Task: estimate the RPBE on rescaled r²SCAN geometries result for a free-standing 0.59 nm diameter [100] nanowire of IrAl (Pm-3m) (6 atoms per repeat, as Al3Ir3, 300 K, current along the wire) (remark: not checked against measurements; functionals differ widely on its moments; its moments gain little, and may vanish with more k-points).
Answer: ballistic conductance at E − E_F = -0.2 eV 4.30 G₀, ballistic conductance at E − E_F = -0.1 eV 4.40 G₀, ballistic conductance at E − E_F = +0.1 eV 4.36 G₀ and ballistic conductance at E − E_F = +0.2 eV 3.83 G₀

Task: estimate the r²SCAN result for a suspended 1.26 nm diameter [110]-oriented nanowire of MoSi2 (I4/mmm) (42 atoms per unit cell, composition Mo14Si28, T = 300 K, transport along the wire axis) (remark: not checked against measurements; magnetic here, unlike the bulk, perhaps spuriously; functionals differ widely on its moments; its moments gain little, and may vanish with more k-points).
Answer: ballistic conductance at E − E_F = -0.2 eV 2.63 G₀, ballistic conductance at E − E_F = -0.1 eV 3.15 G₀, ballistic conductance at E − E_F = +0.1 eV 2.78 G₀ and ballistic conductance at E − E_F = +0.2 eV 3.35 G₀

Q: What does PBEsol + non-self-consistent spin-orbit coupling on rescaled r²SCAN geometries give for a suspended 0.48 nm diameter [100]-oriented nanowire of AlMo3 (Pm-3n) (6 atoms per unit cell, composition Al2Mo4, T = 300 K, transport along the wire axis) (remark: not checked against measurements)?
A: The ballistic conductance is 3.97 G₀, the conductance per unit cross-section in the ballistic limit is 1.70 ×10¹⁵ S/m², the ratio of ballistic conductance per cross-sectional area to that of the bulk is 3.06 and the σ/σ_bulk in the constant relaxation time approximation with τ = τ_bulk is 4.70.

Q: What does PBEsol on rescaled r²SCAN geometries give for a free-standing 0.63 nm diameter [2-1-10] nanowire of Os (P63/mmc) (6 atoms per repeat, 300 K, current along the wire) (remark: not checked against measurements)?
A: The ballistic conductance is 5.52 G₀, the conductance per unit cross-section in the ballistic limit is 1.40 ×10¹⁵ S/m², the ratio of ballistic conductance per cross-sectional area to that of the bulk is 1.18 and the σ/σ_bulk in the constant relaxation time approximation with τ = τ_bulk is 0.516.